First-principles data

| crystal | space group | functional | remark | energy of mixing from SrH2F4 and CdH2F4 in the Fddd structure [meV/atom] |
|---|---|---|---|---|
| SrCdH4F8 | F222 | LDA | doubtful: it includes the strain energy of another functional's geometry | 2.453 |